{"compound": "IrBi2", "space_group": "P21/c", "method": "G0W0 from r2SCAN", "hot-electron lifetime at 2 eV (G0W0) [fs]": 15.0, "hot-electron inelastic mean free path at 2 eV calculated with G0W0 [nm]": 7.3, "hot-electron inelastic mean free path at 5 eV calculated with G0W0 [nm]": 1.6, "G0W0 quasiparticle lifetime of holes 2 eV below the Fermi level [fs]": 14.9, "inelastic scattering length of holes at 2 eV in the G0W0 approximation [nm]": 3.1}
{"compound": "tetragonal Ni5Fe7", "space_group": "P4/mmm, tetragonal", "method": "r2SCAN, from the optical spectrum", "plasma frequency ωp of the free electrons [eV]": 6.78}